{"formula": "Cd₃Sm", "sg": "No. 221", "xc": "linear response in r2SCAN", "λep (r2SCAN)": 0.96}